DFT results

According to DFT (r2SCAN), a Zn atom (bonded to 4 O at 1.92 to 2.03 Å) in amorphous InGaZnO₄ cooled from the melt at 270 K/ps (defect-free, quenched sample 3) (remark: such values missed their lab check; a learned potential made the glass) has a quadrupole coupling C_Q of ⁶⁷Zn of 20.5 MHz and a field-gradient asymmetry η of 0.46.